First-principles data

r2SCAN gives LuRuB2 [Pnma] a D_calc of 10.42 g/cc, a signed distance to the hull of all other phases (positive above) of -13 meV per atom, an E_coh of 6.46 eV atom⁻¹ and a density of states at the Fermi level of 0.58 per eV per atom.
r2SCAN predicts that Rb3In2CrO6 [R-3m] has a D_calc of 6.00 g/cc, a signed distance to the hull of all other phases (positive above) of 58 meV per atom and an E_coh of 4.10 eV atom⁻¹.
r²SCAN+rVV10 gives AgCu3S5 [R3m] a D_calc of 4.74 g/cc, a signed distance to the hull of all other phases (positive above) of 43 meV per atom, an E_coh of 3.62 eV atom⁻¹ and a density of states at the Fermi level of 0.35 per eV per atom.
r²SCAN+rVV10 gives TiVBr2Cl2 [P2/c] a D_calc of 3.91 g/cc, a signed distance to the hull of all other phases (positive above) of 129 meV per atom and an E_coh of 4.02 eV atom⁻¹.